## SrC₂ (Immm, No. 71)
HSE06 hybrid DFT results
calculated band gap: 3.92 eV

## ordered Sr₀.₇₅Ca₀.₂₅Al₂ (R3m, No. 160)
r2SCAN meta-GGA results
calculated band gap: 0.00 eV

## Mn₂Cs₃O₄ (P2₁/c, No. 14)
HSE06 hybrid DFT results
calculated band gap: 2.69 eV

## CsHS₂O₆F₂ (C2/c, No. 15)
HSE06 hybrid DFT results
calculated band gap: 7.81 eV

## Sn₂PuKBr₈ (P2/m, No. 10)
r2SCAN+rVV10 results
calculated band gap: 1.01 eV

## BaNa₂S₂ (P3̄m1, No. 164)
HSE06 hybrid DFT results
calculated band gap: 4.06 eV

## Sr3In2Bi4 (Pnnm)
HSE06 hybrid DFT results
calculated band gap: 0.00 eV

## BiY₄Sb₃ (Pm3̄m, No. 221)
HSE06 hybrid DFT results
calculated band gap: 0.00 eV

## Fr2Pb2Ge2O7 (P-3m1)
HSE06 hybrid DFT results
calculated band gap: 4.42 eV

## C₂₄H₁₂B₂N₄S₄ (P1̄, No. 2)
HSE06 hybrid DFT results
calculated band gap: 1.08 eV

## ordered MgSe₀.₅S₀.₅ (R3̄m, No. 166)
HSE06 hybrid DFT results
calculated band gap: 2.89 eV

## PuURb₂Se₆ (Fm3̄m, No. 225)
r2SCAN+rVV10 results
calculated band gap: 0.00 eV

## Cs2SbCl4F2 (P-1)
r2SCAN+rVV10 results
calculated band gap: 0.45 eV

## CuAgAsO₄ (I4̄, No. 82)
HSE06 hybrid DFT results
calculated band gap: 2.79 eV

## ScCoTlF₆ (C2/m, No. 12)
r2SCAN+U results
calculated band gap: 3.10 eV

## Ba5Pu2O12 (P-1)
r2SCAN meta-GGA results
calculated band gap: 2.21 eV

## InSr₂As₂ (Cmc2₁, No. 36)
HSE06 hybrid DFT results
calculated band gap: 0.00 eV

## Y₄BSeS₂ (I4̄m2, No. 119)
r2SCAN meta-GGA results
calculated band gap: 0.00 eV

## V₂YLuO₈ (I4̄m2, No. 119)
HSE06 hybrid DFT results
calculated band gap: 4.48 eV

## NH₄SnBr₃ (R3, No. 146)
r2SCAN+rVV10 results
calculated band gap: 1.75 eV

## ZnBaP (C2/m, No. 12)
HSE06 hybrid DFT results
calculated band gap: 0.08 eV

## Fe₃CuCs₂F₁₂ (P1̄, No. 2)
HSE06 hybrid DFT results
calculated band gap: 1.23 eV

## SbICl4 (P1)
HSE06 hybrid DFT results
calculated band gap: 1.74 eV

## CsZnMoF6 (Imma)
HSE06 hybrid DFT results
calculated band gap: 3.93 eV